DFT results

gaseous W(CO)4(N2), name: tetracarbonyl(dinitrogen)tungsten by ωB97X-D3(BJ) → zero-point energy 1.135 eV
gaseous TiF4(PMe3)⁺, doublet, in loosely held pieces, cation of: tetrafluoro(trimethylphosphine)titanium by ωB97X-D3(BJ) → zero-point energy 3.389 eV
gaseous SeH(NH2), name: amidohydridoselenium by ωB97X-D3(BJ) → zero-point energy 0.934 eV, lowest harmonic wavenumber 461 cm-1, highest harmonic wavenumber 3660 cm-1
gaseous RuCpMe, name: (cyclopentadienyl)(methyl)ruthenium by ωB97X-D3(BJ) → zero-point energy 3.257 eV